{"compound": "ZrAg₂F₈", "space_group": "C2/m", "method": "DFT-r2SCAN", "largest site-resolved magnetic moment [μB]": 0.54, "saturation magnetic polarisation J_s [T]": 0.00, "magnetic energy difference ΔE = E_other − E_FM (lowest-energy other order) [meV per magnetic atom]": -11.5}